1. Ba2Sr2SiGeS8 (Pm, No. 6): PET-OMAD-S+D3(BJ) (machine-learned potential) enthalpy of formation -1.72 eV atom⁻¹
2. Ni2Ru3 (Immm, No. 71): PBEsol enthalpy of formation 0.13 eV atom⁻¹
3. MgLa2FeO6 (R-3, No. 148): HSE06 (remark: doubtful: it includes the strain energy of another functional's geometry) enthalpy of formation -2.81 eV atom⁻¹
4. AuBGeS4 (I-4, No. 82): RPA@r2SCAN (remark: doubtful: it includes the strain energy of another functional's geometry) enthalpy of formation -0.35 eV atom⁻¹